Calculations on orthorhombic CaMg5ZnCu (Imm2, orthorhombic) with r2SCAN meta-GGA (remark: doubtful: the cell and its end members may not have kept one structure) yield an energy of mixing from CaMg5Cu2 and CaMg5Zn2 in the Immm structure of 3.212 meV/atom.